Simulation summary

A complex of an interstitial nitrogen atom and an interstitial nitrogen atom in monoclinic HfO2 in P2_1/c was studied in HSE (remark: the host may rearrange around N_i–N_i(-4); N_i–N_i(-4) may not be converged), where its metastable (3−/4−) defect level above the top of the valence band equals 3.77 eV and its metastable (3−/4−) defect level below the bottom of the conduction band equals 1.92 eV.